Computed values

| Formula | System | Functional | Remark | Decadic logarithm of the reverse reaction rate constant, k in s⁻¹, at 400 °C | Decadic logarithm of the reaction probability per incident molecule at 400 °C |
|---|---|---|---|---|---|
| bare W(110) | reaction [C2H6N]* + MoO2Br2 → Br* + [C2H6N]MoO2Br* at a full inhibitor layer of bis(dimethylamino)dimethylsilane (bound by SiMe2(NMe2)2 → SiC4H12N* + C2H6N*; 1.3 per nm²), 1.48 nm² cell, gas at 10 Pa | transition-state theory on r²SCAN+rVV10 | not checked against measurements; with estimated vibrations | 6.6 | 0.0 |